Relaxed structures from a DFT study of Si on C's site near the interface of nitrided SiO2 on 4H-SiC(11-20)

They can include metastable forms and reference structures, such as a clean host or a free molecule. Learned potentials proposed many of the starting structures, and made any amorphous part.

A periodic cell (C67H4N12O60Si108), relaxed in HSE06:
251
Lattice="10.6618 0 0 0 10.0772 0 0.2082 1.0451 27.3764" pbc="T T T"
C 2.72 2.132 0.549
Si 2.628 0.173 0.581
Si 0.945 2.882 0.631
Si 8.01 0.404 0.724
Si 9.946 5.387 0.673
Si 6.2 7.814 0.693
C 6.301 9.689 0.696
Si 6.262 2.851 0.787
N 0.869 4.642 0.844
Si 4.592 5.283 0.759
N 4.625 7.035 0.842
Si 0.927 7.845 0.751
N 1.001 9.607 0.841
N 7.845 2.15 0.915
N 6.21 4.601 0.897
N 10.005 7.137 0.885
C 0.035 2.128 2.122
C 8.931 4.667 2.116
C 7.198 7.169 2.136
Si 3.65 7.747 2.136
C 3.618 9.658 2.099
C 8.959 9.7 2.147
Si 0.07 0.24 2.158
Si 5.376 0.261 2.193
C 5.344 2.144 2.247
Si 3.58 2.748 2.182
Si 8.908 2.776 2.173
C 3.582 4.643 2.199
Si 1.817 5.272 2.187
Si 7.162 5.283 2.194
C 1.877 7.153 2.187
Si 8.97 7.797 2.16
Si 2.706 0.243 3.663
Si 8.077 0.246 3.729
C 2.679 2.117 3.686
Si 0.916 2.755 3.705
C 0.934 4.643 3.732
Si 4.489 5.266 3.746
Si 9.824 5.283 3.711
C 4.515 7.172 3.677
C 9.832 7.181 3.708
Si 0.933 7.791 3.706
Si 6.304 7.793 3.719
C 0.937 9.685 3.72
C 6.292 9.684 3.72
C 8.069 2.151 3.751
Si 6.274 2.766 3.762
C 6.286 4.664 3.758
Si 3.503 7.886 5.07
Si 3.59 2.701 5.242
C 3.587 4.567 5.245
C 1.783 7.166 5.234
C 7.248 7.173 5.234
C 3.597 9.749 5.213
Si 0.078 0.239 5.272
Si 5.407 0.235 5.26
C 0.068 2.134 5.268
C 5.39 2.123 5.284
Si 8.959 2.764 5.283
C 8.955 4.651 5.266
Si 1.829 5.263 5.268
Si 7.178 5.274 5.29
Si 8.998 7.796 5.255
C 8.967 9.687 5.268
Si 8.107 0.266 6.817
C 2.723 2.121 6.819
C 8.096 2.136 6.827
Si 6.309 2.712 6.823
Si 0.954 2.756 6.815
C 0.955 4.649 6.821
C 6.324 4.577 6.825
Si 4.499 5.005 6.822
Si 9.842 5.28 6.814
Si 4.507 7.173 6.831
C 9.851 7.174 6.819
Si 0.962 7.791 6.819
Si 6.534 7.886 6.808
C 0.957 9.68 6.824
C 6.334 9.748 6.811
Si 2.724 10.312 6.812
C 0.071 2.133 8.363
C 5.391 2.125 8.358
Si 3.596 2.71 8.393
Si 8.958 2.76 8.371
C 3.59 4.575 8.402
C 8.956 4.647 8.361
Si 1.834 5.268 8.371
Si 7.18 5.272 8.357
C 1.783 7.168 8.4
C 7.244 7.171 8.383
Si 8.996 7.793 8.381
C 8.967 9.685 8.365
C 3.593 9.751 8.405
Si 0.077 10.316 8.378
Si 5.401 10.315 8.358
Si 3.5 7.887 8.589
C 8.05 2.135 9.907
Si 0.933 2.756 9.916
Si 6.271 2.762 9.889
C 0.94 4.641 9.907
C 6.277 4.656 9.896
Si 4.496 5.272 9.907
Si 9.828 5.274 9.909
C 9.842 7.166 9.925
Si 0.933 7.791 9.932
Si 6.294 7.796 9.892
C 0.948 9.682 9.94
C 6.286 9.682 9.885
Si 8.065 10.317 9.9
C 2.702 2.134 9.95
C 4.511 7.174 9.993
Si 2.712 10.341 9.951
C 5.384 2.148 11.421
C 10.7 2.128 11.446
C 8.922 4.639 11.449
C 3.622 4.656 11.449
Si 1.836 5.266 11.438
Si 7.15 5.286 11.44
C 1.857 7.173 11.437
C 7.174 7.181 11.428
Si 8.957 7.798 11.441
C 8.94 9.691 11.447
Si 5.402 10.322 11.418
Si 8.918 2.745 11.464
Si 3.594 2.768 11.474
Si 3.637 7.795 11.515
C 3.615 9.695 11.478
Si 10.715 10.309 11.487
C 2.663 2.144 13.049
C 8.017 2.126 13.039
Si 0.887 2.72 13.012
Si 6.25 2.77 12.976
C 0.929 4.624 12.978
C 6.266 4.66 13.017
Si 4.481 5.29 13.01
Si 9.844 5.283 12.958
C 9.891 7.17 12.962
Si 0.996 7.788 12.984
Si 6.32 7.796 12.986
C 6.296 9.692 12.958
Si 2.706 10.339 13.019
Si 8.072 10.298 13.012
C 4.558 7.171 13.064
C 0.951 9.678 13.085
N 5.22 2.141 14.248
N 2.014 7.105 14.247
N 10.57 2.003 14.32
N 3.487 4.623 14.315
N 7.331 7.138 14.274
N 9.011 9.578 14.346
Si 1.88 5.371 14.408
Si 8.94 7.816 14.435
Si 5.345 10.458 14.372
Si 8.991 2.767 14.53
Si 3.643 2.874 14.472
C 8.999 4.669 14.543
Si 7.246 5.382 14.461
Si 3.583 7.825 14.508
C 3.648 9.691 14.495
Si 10.596 10.331 14.565
H 3.144 10.057 15.398
O 6.336 10.12 15.591
O 0.915 5.155 15.722
O 9.644 7.111 15.744
H 8.412 2.273 15.798
O 6.463 4.944 15.805
Si 9.98 5.503 15.91
O 4.152 7.332 15.943
O 3.16 2.525 16.003
O 0.437 9.908 16.084
O 4.162 4.687 17.124
Si 5.741 5.057 17.225
Si 6.386 10.02 17.171
Si 3.344 3.328 17.415
O 9.546 5.065 17.405
Si 4.634 7.598 17.455
O 5.136 9.12 17.641
O 7.764 9.343 17.599
Si 0.532 9.976 17.715
O 6.407 1.416 17.777
O 5.839 6.567 17.771
O 0.416 1.446 18.128
O 1.91 3.583 18.079
O 6.414 4.004 18.239
O 1.944 9.411 18.264
O 4.228 2.518 18.511
O 3.437 7.332 18.501
O 10.071 9.166 18.567
Si 5.834 2.576 18.711
Si 0.954 2.67 19.01
Si 9.878 5.027 18.982
Si 8.522 9.292 19.015
O 0.436 6.044 19.321
O 10.325 3.541 19.428
Si 2.736 8.508 19.354
O 7.898 8.028 19.798
O 8.621 5.496 19.896
O 8.259 10.594 19.95
O 3.921 9.334 20.068
O 6.313 2.346 20.218
O 1.816 2.175 20.277
O 1.778 7.909 20.513
Si 0.658 6.782 20.748
Si 8.434 6.863 20.763
Si 7.202 1.218 20.962
O 9.898 7.393 21.236
O 6.134 10.168 21.448
Si 4.553 9.793 21.474
Si 2.35 1.847 21.748
O 3.738 1.048 21.85
O 1.035 5.706 21.9
O 7.459 6.623 22.017
O 8.05 1.974 22.117
O 1.17 0.991 22.463
O 4.311 8.592 22.525
O 2.656 3.178 22.619
O 9.684 4.115 22.653
O 7.004 4.227 22.936
Si 8.323 3.284 23.036
Si 0.186 5.152 23.166
Si 6.84 5.804 23.282
O 5.306 6.316 23.543
Si 4.939 7.89 23.83
O 10.189 6.361 23.978
O 6.388 8.538 24.057
Si 1.022 10.855 24.057
Si 2.328 3.396 24.186
O 1.214 4.544 24.241
O 10.138 10.74 24.436
O 1.902 9.595 24.504
O 8.573 2.792 24.564
O 7.694 5.996 24.652
O 1.659 2.064 24.805
O 8.893 8.263 25.021
O 7.566 10.525 25.001
O 3.614 3.741 25.081
Si 9.1 6.665 25.106
O 3.995 8.23 25.112
Si 8.891 1.342 25.188
Si 7.441 8.938 25.183
Si 2.84 9.178 25.749
Si 4.048 3.989 26.612
O 9.53 6.132 26.572
O 6.941 8.408 26.615
O 3.379 10.493 26.596
O 9.158 1.329 26.773
O 5.595 3.469 26.836
H 0.412 3.616 26.773
O 4.12 5.613 26.831
O 1.872 8.378 26.769
H 5.969 11.086 27.185

A periodic cell (C67H4N12O60Si108, charge +3, net moment 1 μB), relaxed in HSE06:
251
Lattice="10.6618 0 0 0 10.0772 0 0.2082 1.0451 27.3764" pbc="T T T"
Si 2.618 0.181 0.55
C 2.716 2.137 0.546
Si 0.939 2.887 0.609
Si 8.009 0.415 0.7
Si 9.937 5.387 0.656
Si 6.202 7.83 0.692
Si 0.918 7.853 0.731
C 6.295 9.699 0.696
Si 6.257 2.859 0.77
Si 4.585 5.278 0.764
N 0.998 9.61 0.849
N 7.835 2.156 0.921
N 0.861 4.646 0.851
N 6.2 4.608 0.91
N 4.63 7.036 0.927
N 10.005 7.139 0.902
Si 0.056 0.252 2.139
C 0.028 2.135 2.12
C 8.924 4.674 2.121
Si 3.612 7.775 2.132
C 3.609 9.666 2.112
C 8.95 9.706 2.148
Si 5.372 0.276 2.178
C 5.336 2.154 2.246
Si 3.571 2.749 2.164
Si 8.9 2.784 2.161
C 3.57 4.648 2.211
Si 1.803 5.271 2.181
Si 7.158 5.288 2.188
C 1.86 7.158 2.208
C 7.193 7.177 2.154
Si 8.966 7.81 2.15
Si 2.685 0.262 3.637
Si 8.072 0.26 3.714
C 2.67 2.124 3.687
Si 0.899 2.758 3.693
Si 6.268 2.77 3.75
C 0.921 4.65 3.735
Si 4.48 5.241 3.747
Si 9.807 5.279 3.704
C 9.809 7.182 3.73
Si 0.907 7.808 3.691
Si 6.31 7.817 3.709
C 0.926 9.691 3.725
C 6.284 9.695 3.721
C 8.061 2.159 3.752
C 6.277 4.671 3.763
C 4.52 7.162 3.769
Si 3.418 7.963 5.006
Si 5.41 0.257 5.245
Si 3.577 2.693 5.235
C 3.57 4.562 5.245
C 3.59 9.765 5.227
Si 0.064 0.255 5.265
C 0.056 2.143 5.268
C 5.381 2.133 5.285
Si 8.947 2.772 5.277
C 8.943 4.661 5.27
Si 1.812 5.247 5.263
Si 7.165 5.264 5.288
C 1.785 7.165 5.258
C 7.191 7.175 5.264
Si 8.991 7.817 5.27
C 8.95 9.696 5.27
Si 2.699 0.26 6.806
Si 8.117 0.29 6.818
C 2.713 2.13 6.82
C 8.088 2.15 6.83
Si 6.302 2.712 6.823
Si 0.938 2.759 6.814
C 6.317 4.587 6.829
C 0.945 4.655 6.82
Si 4.482 4.947 6.818
Si 9.83 5.279 6.815
Si 4.519 7.123 6.768
C 9.84 7.179 6.822
Si 0.936 7.817 6.81
Si 6.585 7.957 6.837
C 0.944 9.69 6.823
C 6.322 9.767 6.813
C 1.84 7.16 8.341
C 0.066 2.141 8.362
C 5.389 2.136 8.361
Si 3.594 2.702 8.395
Si 8.952 2.767 8.38
C 3.587 4.572 8.4
C 8.952 4.654 8.36
Si 1.831 5.245 8.367
Si 7.177 5.265 8.365
C 7.222 7.173 8.376
Si 9.004 7.812 8.379
C 3.609 9.75 8.372
C 8.96 9.694 8.363
Si 0.07 10.332 8.381
Si 5.42 10.342 8.375
Si 3.449 7.965 8.67
C 2.708 2.137 9.944
C 8.053 2.143 9.91
Si 0.929 2.757 9.921
Si 6.277 2.766 9.903
C 0.945 4.646 9.902
C 6.282 4.662 9.896
Si 4.502 5.248 9.904
Si 9.828 5.267 9.915
C 4.534 7.165 9.897
C 9.858 7.165 9.899
Si 6.322 7.819 9.91
C 0.955 9.688 9.927
C 6.292 9.692 9.886
Si 8.075 10.331 9.915
Si 0.938 7.812 9.954
Si 2.707 10.356 9.977
C 10.71 2.133 11.445
C 5.392 2.153 11.423
C 8.932 4.644 11.448
C 3.629 4.662 11.438
Si 1.841 5.26 11.446
C 1.871 7.173 11.416
C 7.193 7.183 11.417
C 8.952 9.694 11.443
Si 5.419 10.334 11.437
Si 8.925 2.749 11.48
Si 3.604 2.768 11.489
Si 7.161 5.286 11.454
Si 3.631 7.813 11.525
Si 8.978 7.809 11.454
C 3.627 9.696 11.464
Si 10.721 10.319 11.507
C 8.03 2.131 13.041
C 2.678 2.151 13.048
Si 0.898 2.723 13.026
Si 6.264 2.774 12.992
C 0.941 4.627 12.974
C 6.279 4.665 13.015
Si 4.497 5.286 13.013
Si 9.853 5.284 12.974
C 4.575 7.172 13.02
C 9.905 7.173 12.955
Si 1.004 7.798 13
Si 6.342 7.805 12.993
C 6.308 9.695 12.955
Si 2.715 10.348 13.039
Si 8.083 10.307 13.03
C 0.964 9.682 13.079
N 5.231 2.142 14.244
N 2.038 7.106 14.222
N 10.58 2.004 14.315
N 3.5 4.627 14.3
N 7.347 7.138 14.262
N 9.029 9.58 14.338
Si 1.895 5.372 14.419
Si 5.366 10.462 14.393
Si 3.659 2.878 14.496
C 9.012 4.674 14.546
Si 7.256 5.381 14.482
Si 3.601 7.829 14.509
Si 8.95 7.822 14.451
C 3.666 9.691 14.49
Si 9.003 2.773 14.551
Si 10.61 10.336 14.593
H 3.165 10.044 15.403
O 6.375 10.114 15.58
O 0.927 5.163 15.715
O 9.668 7.114 15.734
H 8.419 2.267 15.806
O 6.46 4.938 15.8
Si 9.993 5.506 15.935
O 4.198 7.308 15.902
O 3.162 2.524 16.002
O 0.46 9.891 16.078
O 4.166 4.675 17.107
Si 5.743 5.045 17.238
Si 6.399 10.014 17.176
Si 3.344 3.324 17.435
O 9.543 5.063 17.407
Si 4.642 7.589 17.443
O 5.129 9.117 17.591
O 7.77 9.332 17.6
Si 0.542 9.968 17.732
O 6.398 1.418 17.754
O 5.847 6.562 17.759
O 0.409 1.445 18.095
O 1.901 3.576 18.07
O 6.421 3.991 18.236
O 1.959 9.418 18.268
O 3.418 7.323 18.447
O 4.231 2.513 18.518
O 10.076 9.15 18.557
Si 5.84 2.564 18.719
Si 0.94 2.659 19.002
Si 9.868 5.015 18.998
Si 8.529 9.278 19.023
O 0.431 6.025 19.323
Si 2.744 8.487 19.346
O 10.307 3.522 19.416
O 7.899 8.014 19.795
O 8.608 5.484 19.9
O 8.267 10.582 19.949
O 3.957 9.277 20.055
O 6.321 2.324 20.218
O 1.8 2.153 20.262
O 1.784 7.889 20.498
Si 0.66 6.77 20.747
Si 8.432 6.854 20.768
Si 7.208 1.198 20.968
O 9.899 7.378 21.238
Si 4.561 9.771 21.463
O 6.141 10.147 21.453
Si 2.347 1.825 21.727
O 3.732 1.024 21.811
O 1.038 5.696 21.905
O 7.459 6.617 22.027
O 8.051 1.953 22.129
O 1.171 0.973 22.46
O 4.299 8.593 22.54
O 2.655 3.154 22.606
O 9.673 4.113 22.656
O 6.994 4.211 22.944
Si 8.317 3.273 23.031
Si 0.182 5.141 23.16
Si 6.833 5.788 23.276
O 5.303 6.306 23.555
Si 4.94 7.879 23.824
O 10.198 6.351 23.994
Si 1.021 10.843 24.047
O 6.387 8.534 24.066
Si 2.318 3.377 24.162
O 1.2 4.517 24.242
O 10.141 10.721 24.449
O 1.887 9.575 24.518
O 8.57 2.783 24.568
O 7.683 5.985 24.659
O 1.674 2.041 24.81
O 3.6 3.744 25.073
Si 9.09 6.649 25.094
O 4.011 8.218 25.134
O 8.888 8.249 25.069
O 7.564 10.514 25.059
Si 8.895 1.336 25.179
Si 7.435 8.924 25.188
Si 2.845 9.163 25.731
Si 4.042 3.999 26.583
O 9.512 6.12 26.583
O 6.905 8.392 26.629
O 3.386 10.475 26.612
O 9.175 1.343 26.78
O 5.585 3.478 26.837
H 0.396 3.619 26.762
O 4.105 5.622 26.849
O 1.899 8.368 26.795
H 5.969 11.084 27.175

A periodic cell (C135H8N24O120Si215, charge +2, net moment 2 μB), relaxed in HSE06:
502
Lattice="10.6618 10.0772 0 -10.6618 10.0772 0 0.2082 1.0451 27.3764" pbc="T T T"
Si 0.948 2.877 0.637
Si -8.029 10.242 0.597
Si 2.624 10.259 0.583
C -7.94 12.204 0.566
C 2.72 12.214 0.565
Si 0.946 12.966 0.638
Si -0.715 5.385 0.677
Si -4.465 7.818 0.711
Si 6.207 7.819 0.707
C -4.362 9.692 0.707
C 6.302 9.691 0.707
Si -2.653 10.484 0.725
Si 8.016 10.484 0.726
Si -0.713 15.467 0.68
Si 4.59 5.275 0.779
Si 0.925 7.849 0.757
Si -4.401 12.928 0.791
Si 6.263 12.934 0.787
Si 4.591 15.365 0.781
Si 0.94 17.92 0.773
N -4.452 4.604 0.908
N 0.87 4.64 0.858
N -6.031 7.035 0.916
N 4.632 7.033 0.904
N -0.651 7.136 0.906
N -9.656 9.603 0.863
N 1.002 9.609 0.858
N -2.818 12.23 0.926
N 7.843 12.227 0.926
N -4.454 14.68 0.914
N 0.87 14.723 0.863
N -0.647 17.214 0.91
C 0.036 2.125 2.134
C -1.729 4.668 2.125
Si 3.632 7.763 2.15
C -7.042 9.651 2.127
C 3.614 9.668 2.121
C 0.036 12.21 2.135
C -1.731 14.747 2.13
Si 0.076 0.236 2.171
Si -1.753 2.778 2.177
C 3.576 4.636 2.221
Si -3.499 5.285 2.199
Si 1.812 5.266 2.198
C -3.458 7.171 2.154
C 1.87 7.154 2.214
C 7.207 7.172 2.158
Si -7.01 7.748 2.208
Si -1.691 7.801 2.171
C -1.704 9.701 2.156
C 8.962 9.701 2.16
Si -5.287 10.336 2.202
Si 0.063 10.324 2.162
Si 5.376 10.35 2.193
Si -7.086 12.808 2.195
Si 3.581 12.836 2.192
Si -1.756 12.855 2.179
C 3.582 14.725 2.222
Si -3.498 15.359 2.203
Si 1.817 15.353 2.204
C 1.88 17.23 2.222
Si -1.675 17.878 2.178
C -5.32 12.221 2.254
C 5.342 12.227 2.253
Si 0.915 2.741 3.714
C 0.93 4.639 3.744
Si -0.846 5.279 3.718
C -0.845 7.181 3.744
C 4.522 7.167 3.736
Si -4.362 7.794 3.73
Si 0.918 7.803 3.714
Si 6.311 7.811 3.716
C -9.725 9.679 3.742
C -4.374 9.684 3.728
C 0.935 9.693 3.736
C 6.287 9.695 3.729
Si -7.943 10.274 3.699
Si -2.595 10.322 3.731
Si 8.077 10.334 3.728
Si 2.695 10.351 3.668
C -7.981 12.163 3.709
C 2.685 12.225 3.717
Si 0.908 12.842 3.717
Si -0.84 15.357 3.723
C -0.819 17.258 3.743
Si 0.97 17.868 3.75
C -4.376 4.665 3.762
Si 4.485 5.245 3.757
C -6.141 7.174 3.769
C -2.6 12.226 3.756
C 8.064 12.233 3.756
Si -4.393 12.833 3.765
Si 6.273 12.854 3.76
C -4.382 14.74 3.768
C 0.932 14.728 3.751
Si 4.495 15.354 3.76
Si 3.464 7.946 5.026
C 3.577 4.554 5.25
C 3.597 9.763 5.235
Si -7.079 12.755 5.248
Si 0.074 0.242 5.28
C 0.053 2.135 5.275
Si -1.715 2.775 5.284
C -1.719 4.659 5.272
Si 1.821 5.245 5.275
Si -3.498 5.286 5.29
C -3.485 7.177 5.276
C 1.805 7.164 5.27
C 7.211 7.172 5.254
Si -7.037 7.79 5.29
Si -1.717 7.798 5.283
C -7.048 9.677 5.262
C -1.714 9.683 5.274
C 8.952 9.697 5.278
Si -5.265 10.296 5.269
Si 0.054 10.322 5.279
Si 5.406 10.349 5.254
C -5.28 12.188 5.288
C 0.054 12.212 5.275
C 5.382 12.227 5.289
Si -1.721 12.83 5.29
Si 3.597 12.842 5.271
C -1.719 14.724 5.275
C 3.604 14.724 5.291
Si -3.492 15.336 5.294
Si 1.826 15.352 5.285
C 1.845 17.246 5.288
Si -1.658 17.888 5.272
Si 0.943 2.749 6.818
C 0.945 4.648 6.823
C -4.386 4.657 6.827
Si 4.488 4.952 6.823
Si -0.833 5.281 6.817
Si 4.506 7.129 6.826
C -6.155 7.172 6.829
C -0.826 7.175 6.821
Si -4.38 7.793 6.814
Si 0.933 7.809 6.821
Si 6.581 7.948 6.809
C -9.715 9.681 6.828
C -4.38 9.678 6.813
C 0.947 9.69 6.827
C 6.312 9.765 6.812
Si -7.937 10.297 6.815
Si -2.598 10.3 6.819
Si 2.702 10.348 6.815
Si 8.102 10.377 6.819
C -7.948 12.187 6.821
C -2.592 12.185 6.829
C 2.716 12.225 6.821
C 8.063 12.247 6.829
Si -4.365 12.769 6.824
Si 0.937 12.841 6.817
Si 6.274 12.853 6.824
C -4.346 14.647 6.827
C 0.942 14.725 6.824
Si -0.828 15.352 6.817
Si 4.497 15.357 6.826
C -0.819 17.251 6.822
Si 0.965 17.872 6.822
C -3.488 7.174 8.346
C 0.056 2.134 8.359
Si -1.716 2.771 8.375
C 3.582 4.564 8.4
C -1.718 4.655 8.359
Si -3.497 5.284 8.362
Si 1.827 5.25 8.368
C 1.808 7.165 8.367
C 7.204 7.17 8.365
Si -7.041 7.792 8.367
Si -1.719 7.795 8.358
C -7.051 9.68 8.361
C -1.713 9.68 8.361
C 8.951 9.695 8.357
C 3.594 9.764 8.386
Si -5.271 10.3 8.353
Si 0.054 10.322 8.376
Si 5.4 10.353 8.367
C -5.28 12.192 8.357
C 0.057 12.211 8.359
C 5.382 12.23 8.355
Si -7.072 12.765 8.391
Si -1.721 12.826 8.369
Si 3.603 12.851 8.369
C -1.719 14.719 8.355
C 3.607 14.731 8.361
Si -3.491 15.334 8.358
Si 1.831 15.357 8.361
C 1.843 17.249 8.353
Si -1.662 17.885 8.37
Si 0.073 20.397 8.376
Si 3.464 7.946 8.63
Si 0.932 2.743 9.911
C 0.937 4.638 9.9
C -4.386 4.656 9.896
Si -0.841 5.271 9.906
Si 4.492 5.254 9.902
C -6.147 7.177 9.903
C -0.833 7.167 9.892
C 4.514 7.172 9.939
Si -4.372 7.797 9.886
Si 0.92 7.805 9.931
Si 6.298 7.814 9.898
C -9.715 9.677 9.923
C -4.38 9.683 9.881
C 0.946 9.691 9.927
C 6.28 9.694 9.879
Si -7.938 10.295 9.919
Si -2.607 10.316 9.9
Si 8.065 10.327 9.904
C -7.959 12.182 9.931
C -2.619 12.211 9.906
C 2.707 12.243 9.923
C 8.045 12.217 9.906
Si -4.397 12.83 9.889
Si 0.925 12.843 9.907
Si 6.269 12.851 9.894
C -4.391 14.731 9.891
C 0.937 14.726 9.894
Si -0.837 15.349 9.902
Si 4.501 15.361 9.898
C -0.81 17.245 9.895
Si 0.969 17.869 9.894
Si 2.703 10.372 9.951
C 0.039 2.125 11.438
C -1.738 4.64 11.443
C 3.616 4.652 11.434
Si -3.511 5.287 11.439
Si 1.831 5.261 11.434
C -3.483 7.181 11.411
C 1.851 7.174 11.415
C 7.181 7.183 11.41
Si -1.704 7.802 11.433
C -1.722 9.692 11.439
C 8.942 9.692 11.436
Si -5.261 10.319 11.414
Si 5.402 10.333 11.421
C -5.281 12.223 11.416
C 0.039 12.21 11.436
C 5.381 12.23 11.416
C -1.74 14.719 11.439
C 3.622 14.741 11.432
Si 1.835 15.347 11.429
Si -3.511 15.362 11.438
C 1.857 17.251 11.41
Si -1.691 17.879 11.428
Si -1.742 2.746 11.465
Si -7.023 7.794 11.452
Si 3.623 7.808 11.505
C -7.045 9.688 11.456
C 3.612 9.703 11.459
Si 0.049 10.316 11.487
Si -7.072 12.83 11.464
Si -1.745 12.824 11.462
Si 3.594 12.857 11.467
Si 0.059 20.383 11.48
C -0.77 7.171 12.948
C -4.365 9.693 12.947
C 6.296 9.694 12.948
C -0.767 17.248 12.945
Si 0.889 2.716 13.008
C 0.929 4.623 12.969
Si -0.819 5.283 12.957
Si 4.481 5.285 12.999
C -6.103 7.173 13.011
C 4.559 7.172 13.028
Si -4.34 7.798 12.972
Si 0.992 7.793 12.98
Si 6.326 7.8 12.976
Si -7.953 10.335 13.003
Si -2.591 10.301 13.01
Si 2.704 10.347 13.017
Si 8.075 10.301 13.01
C -7.997 12.219 13.037
C -2.644 12.205 13.032
C 2.665 12.227 13.036
C 8.019 12.204 13.033
Si -4.413 12.847 12.974
Si 0.888 12.802 13.008
Si 6.252 12.85 12.977
C -4.396 14.739 13.007
C 0.93 14.703 12.965
C 6.267 14.739 13.01
Si -0.817 15.362 12.953
Si 4.483 15.37 12.996
Si 1.002 17.867 12.965
C 0.951 9.681 13.076
C 0.953 19.754 13.073
N 2.019 7.105 14.225
N -5.442 12.218 14.239
N 5.22 12.218 14.24
N 2.02 17.182 14.22
N -0.091 2.002 14.31
N 3.487 4.624 14.299
N -3.331 7.138 14.258
N -1.648 9.579 14.335
N 9.015 9.577 14.334
N -0.092 12.082 14.309
N 3.489 14.704 14.297
N -3.328 17.215 14.255
Si 1.881 5.371 14.403
Si -1.725 7.818 14.429
Si -5.313 10.457 14.368
Si 5.349 10.46 14.372
Si 1.883 15.452 14.399
Si -1.719 17.895 14.425
Si -1.668 2.768 14.531
C -1.662 4.67 14.538
Si -3.418 5.382 14.46
Si -7.071 7.823 14.475
Si 3.586 7.826 14.493
C -7.01 9.688 14.474
C 3.651 9.691 14.481
Si -1.671 12.847 14.529
Si -7.019 12.949 14.469
Si 3.645 12.957 14.469
C -1.662 14.749 14.535
Si -3.416 15.459 14.459
Si -0.066 10.334 14.568
Si -0.061 20.407 14.565
H -7.517 10.043 15.381
H 3.147 10.048 15.389
O -4.315 10.122 15.578
O 6.345 10.116 15.58
O 0.916 5.161 15.712
O -1.014 7.113 15.729
O 0.917 15.238 15.708
O -1.014 17.19 15.727
O -4.202 4.941 15.797
H 8.414 12.348 15.795
H -2.25 12.351 15.793
O -4.205 15.022 15.793
Si -0.681 5.506 15.911
O -6.489 7.322 15.899
O 4.167 7.324 15.913
Si -0.679 15.583 15.909
O -7.51 12.604 15.992
O 3.153 12.605 15.991
O 0.44 9.907 16.077
O 0.441 19.982 16.076
O 4.157 4.682 17.109
O 4.157 14.759 17.109
Si -4.28 10.017 17.163
Si 6.384 10.018 17.166
Si -4.926 15.13 17.22
Si 5.736 15.132 17.221
O -1.119 5.071 17.4
Si -6.035 7.596 17.424
Si 4.63 7.596 17.438
Si -7.324 13.403 17.413
Si 3.338 13.404 17.412
O -1.117 15.148 17.398
O -5.543 9.121 17.604
O 5.123 9.121 17.613
O -2.909 9.333 17.598
O 7.756 9.336 17.599
Si 0.53 9.973 17.717
Si 0.531 20.052 17.716
O -4.83 6.569 17.753
O 5.834 6.566 17.756
O -4.262 11.492 17.764
O 6.4 11.495 17.76
O 0.407 1.447 18.115
O 1.904 3.578 18.075
O 0.411 11.522 18.119
O 1.903 13.655 18.073
O -4.252 14.077 18.228
O 6.408 14.08 18.232
O -8.718 9.42 18.267
O 1.942 9.412 18.264
O 3.423 7.329 18.469
O -6.438 12.591 18.503
O 4.224 12.591 18.503
O 3.417 17.408 18.454
O -0.599 9.161 18.556
O -0.596 19.239 18.557
Si -4.831 12.648 18.706
Si 5.831 12.65 18.706
Si 0.943 2.667 19.007
Si -0.792 5.026 18.983
Si -2.146 9.288 19.014
Si 8.519 9.289 19.015
Si 0.945 12.745 19.007
Si -0.791 15.102 18.981
O 0.432 6.036 19.321
Si -7.925 8.496 19.34
Si 2.735 8.498 19.346
O 0.433 16.112 19.32
O -0.35 3.536 19.418
O -0.35 13.613 19.417
O -2.768 8.026 19.8
O -2.767 18.104 19.8
O -2.049 5.495 19.894
O -2.406 10.592 19.944
O 8.257 10.592 19.946
O -2.048 15.573 19.893
O -6.723 9.295 20.06
O 3.932 9.304 20.063
O -4.352 12.417 20.211
O 6.31 12.416 20.21
O -8.865 12.25 20.28
O 1.801 12.254 20.279
O 1.78 7.898 20.505
O 1.783 17.972 20.5
Si 0.655 6.776 20.747
Si 0.658 16.853 20.745
Si -2.232 6.861 20.765
Si -2.229 16.938 20.765
Si -3.463 11.291 20.959
Si 7.199 11.291 20.959
O -0.765 7.387 21.236
O -0.763 17.465 21.234
O -4.529 10.162 21.446
O 6.132 10.163 21.447
Si -6.108 9.78 21.466
Si 4.553 9.784 21.468
Si -8.318 11.914 21.744
Si 2.345 11.92 21.745
O -6.932 11.112 21.821
O 3.729 11.115 21.829
O 1.032 5.702 21.904
O 1.033 15.78 21.903
O -3.202 6.62 22.024
O -3.199 16.698 22.025
O -2.618 12.047 22.118
O 8.043 12.048 22.119
O -6.355 8.596 22.537
O 4.307 8.597 22.537
O -9.489 11.056 22.474
O 1.17 11.064 22.473
O -8.003 13.239 22.626
O 2.66 13.244 22.626
O -0.986 4.116 22.66
O -0.986 14.194 22.658
O -3.664 14.301 22.947
O 6.997 14.3 22.947
Si -2.345 3.28 23.038
Si -2.344 13.357 23.037
Si 0.181 5.15 23.168
Si 0.181 15.227 23.166
Si -3.825 5.801 23.286
Si -3.822 15.879 23.286
O -5.357 6.317 23.554
O 5.307 6.318 23.554
Si -5.723 7.891 23.836
Si 4.94 7.891 23.834
O -0.47 6.36 23.99
O -0.471 16.436 23.99
O -4.272 8.537 24.068
O 6.39 8.539 24.069
Si -9.641 10.848 24.066
Si 1.02 10.854 24.064
Si 2.321 3.388 24.187
O 1.208 4.535 24.243
Si 2.323 13.469 24.188
O 1.205 14.612 24.244
O 10.136 10.73 24.447
O -8.767 9.588 24.531
O 1.896 9.592 24.524
O -0.524 10.732 24.45
O -2.093 12.862 24.566
O 8.568 12.861 24.567
O -2.97 5.992 24.66
O -2.97 16.071 24.662
O -9.004 12.134 24.817
O 1.662 12.136 24.818
O -3.099 10.52 25.035
O 7.563 10.52 25.038
Si -1.565 6.66 25.111
O -6.659 8.229 25.129
O 4.004 8.232 25.129
O -1.774 8.258 25.057
O -7.06 13.821 25.094
O 3.602 13.826 25.094
Si -1.563 16.736 25.113
O -1.772 18.335 25.056
Si -3.229 8.932 25.2
Si 7.437 8.932 25.198
Si -1.772 11.416 25.193
Si 8.892 11.415 25.192
Si -7.818 9.173 25.763
Si 2.844 9.177 25.754
O -1.133 6.128 26.584
O -3.749 8.402 26.632
O 6.918 8.399 26.631
O -7.276 10.486 26.62
O 3.384 10.49 26.617
Si -6.619 14.066 26.617
Si 4.045 14.076 26.616
O -1.133 16.208 26.588
H 0.412 3.615 26.781
O 1.891 8.377 26.795
O -1.498 11.415 26.784
O 9.166 11.412 26.784
O -5.07 13.552 26.844
O 5.591 13.551 26.844
H 0.412 13.699 26.782
O 1.891 18.448 26.801
O 4.112 5.615 26.856
O 4.116 15.698 26.856
H -4.692 11.081 27.192
H 5.977 11.081 27.189
